Calculated properties

A surface Ru atom (bonded to 9 Ru, and to I of the adsorbate; 1.2 Å below the adsorbate-free surface's top heavy atom; one of 2 alike) beside intact adsorbed TiI4 on Ru(0001)-(2×2) with 0.25 ML of O in hcp sites (surface concentration Γ = 0.99 nm⁻²) was studied in r2SCAN ΔSCF on r2SCAN+rVV10 geometries (remark: its lab check passed, but had no case like this; partly dissociated, with a bond stretched by over 18%; at best metastable, as a reacted form is lower; a bond of the surface opens), where its Ru 3d5/2 BE (vs. EF, one-point calibration to experiment) equals 279.56 eV, its Ru 3d5/2 core-level shift with respect to the substrate line equals -0.44 eV, its initial-state Ru 3d5/2 chemical shift referenced to the substrate signal equals -0.39 eV and its final-state term of ΔEB(Ru 3d5/2) relative to the substrate peak equals -0.05 eV.

A surface Ru atom (bonded to 6 Al and 4 Ru, and to Cl and Mo of the adsorbate; 0.3 Å above the adsorbate-free surface's top heavy atom) beside intact adsorbed MoO2Cl2 on clean RuAl(110) (surface concentration Γ = 1.00 nm⁻²) was studied in r2SCAN ΔSCF on r2SCAN+rVV10 geometries (remark: its lab check passed, but had no case like this; partly dissociated, with a bond stretched by over 18%; its calibration, in a metal, may not carry over; at best metastable, as a reacted form is lower), where its Ru 3d5/2 BE (vs. EF, one-point calibration to experiment) equals 279.18 eV.